H_i defect in amorphous In-Ga-Zn oxide, cation ratio In:Ga:Zn = 2:1:3 by r²SCAN (remark: a learned potential made the glass; not checked against measurements; some of its traps are shallow in r2SCAN, and may ionise in a larger cell) → standard deviation among sites of the energy of the hydroxyl form with two neighbouring trapped electrons minus that of the hydride form in the -1 charge state 0.38 eV